Calculated properties

Interstitial He diffusion in monoclinic gallium oxide (path: the lowest for long-range travel along one line, charge 0) was studied in r2SCAN (remark: not checked against measurements), where its migration barrier equals 0.61 eV, its migration volume (positive if pressure raises the barrier) equals 2.2 Å³, its slope of the migration barrier with tensile biaxial strain in the (001) plane equals -41 meV/% and its slope of the migration barrier with tensile strain under uniaxial stress along [100] equals -18 meV/%.